First-principles data

According to DFT (r2SCAN), CuCsF3 [I4/mcm, tetragonal] has a density of states within about 0.4 eV of the Fermi level of 0.224 states/eV per atom, a shear modulus (Hill average) of 18.89 GPa, a Young's modulus (Hill average) of 48.22 GPa, an elastic constant C11 of 49.76 GPa, an elastic constant C12 of 11.48 GPa and an elastic constant C13 of 28.53 GPa.